compound  system  theory  remark  intrinsic coercive field from max. dE/dP along the path, forward switching [MV/cm]  Ec,int from the path's maximum slope, backward direction [MV/cm]
polar Pca2₁ ZrO₂ containing Sc on 6.25% of cation sites together with compensating O-site vacancies on 1.56% of O sites  (001) film, -1% biaxial strain, Zr₃₀Sc₂O₆₃ SQS cell, homogeneous polarization switching via the tetragonal phase  LDA  the same calculation in r2SCAN+rVV10 missed its lab check; real films switch at far lower fields  7.9  7.6
wurtzite AlN with 12.5% Zn and 12.5% Ti on the cation sublattice  unstressed, one Al₃₆Zn₆Ti₆N₄₈ SQS, uniform polarity inversion across the flat-layer hexagonal state  r2SCAN+rVV10  this method missed its lab check; real films switch at far lower fields  21.3  21.5
polar Pca2₁ Hf₀.₅Zr₀.₅O₂ containing Fe on 12.5% of cation sites together with compensating O-site vacancies on 3.12% of O sites  σ = 0, one Hf₁₄Zr₁₄Fe₄O₆₂ SQS supercell, coherent polarization reversal with polar/spacer layer exchange  r2SCAN+rVV10  this method missed its lab check; an electronic state is unsure; real films switch at far lower fields  13.1  8.9
ZrO₂:(Y,Nb) in the polar Pca2₁ phase, on 6.25% and 6.25% of cation sites respectively  (001)-oriented film at 0% epitaxial strain, biaxial, one Zr₂₈Y₂Nb₂O₆₄ special quasirandom structure, uniform switching through the Pbcm phase, oxygen ions passing through the cation planes  GGA-PBEsol  the same calculation in r2SCAN+rVV10 missed its lab check; real films switch at far lower fields  14.6  14.6
polar Pca2₁ ZrO₂ containing Y on 6.25% of cation sites together with compensating O-site vacancies on 1.56% of O sites  (111) film, +2% biaxial strain, Zr₃₀Y₂O₆₃ SQS cell, homogeneous polarization switching via the tetragonal phase  LDA  the same calculation in r2SCAN+rVV10 missed its lab check; the tetragonal structure is distorted; real films switch at far lower fields  7.2  5.7
ZrO₂:(Y,Ta) in the polar Pca2₁ phase, on 3.12% and 3.12% of cation sites respectively  zero stress, single Zr₃₀YTaO₆₄ SQS, homogeneous polarization switching via the tetragonal phase  r2SCAN+rVV10  this method missed its lab check; real films switch at far lower fields  10.4  10.5
Hf₀.₅Zr₀.₅O₂ in the polar orthorhombic phase (space group Pca2_1, No. 29) with uncompensated V_O on 1.56% of O sites  zero stress, single Hf₁₆Zr₁₆O₆₃ SQS, homogeneous polarization switching via the tetragonal phase  GGA-PBEsol  the same calculation in r2SCAN+rVV10 missed its lab check; real films switch at far lower fields  14.7  13.8
polar orthorhombic (Pca2_1) HfO₂, Gd on 3.12% of cation sites, Sc on 3.12% of cation sites, compensating O vacancies on 1.56% of O sites  σ = 0, one Hf₃₀GdScO₆₃ SQS supercell, coherent polarization reversal with polar/spacer layer exchange  r²SCAN  the same calculation in r2SCAN+rVV10 missed its lab check; another path to the same state is lower; real films switch at far lower fields  16.3  11.3
wurtzite-structure Al₀.₆₇Sc₀.₃₃N with 16.7% of its cation sites occupied by Gd  unstressed, one Al₂₄Sc₁₆Gd₈N₄₈ SQS, uniform polarity inversion across the flat-layer hexagonal state  LDA  the same calculation in r2SCAN+rVV10 missed its lab check; real films switch at far lower fields  9.5  10.1
wurtzite-type AlN containing Zr at 6.25% of cation sites and charge-balancing cation vacancies at 2.08% of cation sites  unstressed, one Al₄₄Zr₃N₄₈ SQS, uniform polarity inversion across the flat-layer hexagonal state  GGA-PBEsol  the same calculation in r2SCAN+rVV10 missed its lab check; real films switch at far lower fields  19.9  20.0
polar Pca2₁ HfO₂ containing Al on 6.25% of cation sites together with compensating O-site vacancies on 1.56% of O sites  (111) film with εxx = εyy = +1% in the film plane, one Hf₃₀Al₂O₆₃ SQS supercell, homogeneous reversal, former spacer layers carrying the polarization afterwards and former polar layers acting as spacers  LDA  the same calculation in r2SCAN+rVV10 missed its lab check; real films switch at far lower fields  15.8  11.7
Hf₀.₅Zr₀.₅O₂ in the polar orthorhombic phase (space group Pca2_1, No. 29) with uncompensated V_O on 3.12% of O sites  zero stress, single Hf₁₆Zr₁₆O₆₂ SQS, homogeneous polarization switching via the tetragonal phase  r²SCAN  the same calculation in r2SCAN+rVV10 missed its lab check; real films switch at far lower fields  14.9  14.5